{"formula": "Sc3MgAg4", "sg": "P4/mmm", "case": "(001) surface", "xc": "the study of adsorption in HSE06+D4 (starting from r2SCAN's structures)", "adsorption energy of oxygen from HSE06 with the D4 dispersion correction [eV]": -1.53}
{"formula": "SrCdGeS4", "sg": "Ama2, no. 40", "xc": "r2SCAN+rVV10", "bulk modulus B [GPa]": 42}
{"formula": "FePd6In", "sg": "P4/mmm, no. 123", "case": "neutral Va_Fe", "xc": "r2SCAN", "total magnetic moment change ΔM upon vacancy formation [μB]": -3.97}
{"formula": "Tl4PbTe3", "sg": "I4/mcm", "xc": "a search for surface states (r2SCAN+rVV10)", "remark": "may differ on a face or cut of like energy; a narrow gap among heavy atoms, without spin-orbit coupling", "calculated extent of unoccupied surface states into the band gap [eV]": 0.00, "calculated band gap narrowing due to occupied surface states [eV]": 0.00, "calculated total in-gap energy width of surface states [eV]": 0.00}
{"formula": "AgTi15N8", "sg": "Imm2, no. 44", "xc": "r2SCAN", "E_f [eV per atom]": -1.28}
{"formula": "In2SnBr6", "sg": "P21/c", "xc": "r2SCAN+rVV10", "magnetic moment [μ_B/atom]": 0.00}
{"formula": "(102) ZrVFe surface", "sg": "Amm2, no. 38", "xc": "r2SCAN", "surface energy σ [J m-2]": 2.39}
{"formula": "Co4GaGe3", "sg": "R3, no. 146", "xc": "r2SCAN", "crystal elongation from the Wulff construction": 1.004, "Wulff shape flatness": 1, "area-averaged γ of the equilibrium crystal shape (ECS) [J m-2]": 1.41, "formation energy ΔEf for a 5 nm crystallite [eV per atom]": 0.051, "ECS sphericity": 0.94}
{"formula": "CaPbTe2", "sg": "R-3m, no. 166", "xc": "HSE06", "calculated minimum direct band gap [eV]": 2.03, "calculated band-gap energy (incl. SOC) [eV]": 1.16}
{"formula": "BaMo(AsO4)2", "sg": "C2/m", "xc": "the spin-polarised Bethe-Salpeter equation (on G0W0's levels from HSE06)", "lowest d-d exciton energy (BSE) [eV]": 0.15}
{"formula": "BaZn2O3", "sg": "Cmc21", "xc": "r2SCAN", "area-averaged γ of the equilibrium crystal shape (ECS) [J m-2]": 0.83, "proportion of the equilibrium particle surface occupied by the dominant facet type [%]": 34, "Wulff shape flatness": 1.23, "formation energy ΔEf for a 5 nm crystallite [eV per atom]": -1.941}
{"formula": "Th2Co2Tl", "sg": "P4/mbm, no. 127", "xc": "r2SCAN", "density [g cm⁻³]": 12.44, "signed distance to the hull of all other phases (positive above) [meV per atom]": 52, "crystal binding energy relative to isolated atoms [eV per atom]": 4.83, "Fermi-level density of states [per eV per atom]": 0.76}
{"formula": "InSbSe", "sg": "P-3m1, no. 164", "xc": "r2SCAN+rVV10", "magnetic moment [μ_B/atom]": 0.00}
{"formula": "BiNb3O9", "sg": "P21/m, no. 11", "xc": "HSE06", "calculated minimum direct band gap [eV]": 3.44}
{"formula": "(100) GdNi4In surface", "sg": "F-43m, no. 216", "xc": "r2SCAN", "surface energy σ [J m-2]": 1.64}
{"formula": "(001) SrAlAs surface", "sg": "Pnma, no. 62", "xc": "r2SCAN", "N2 adsorption energy ΔE_ads in the molecular state from r2SCAN [eV]": -0.34}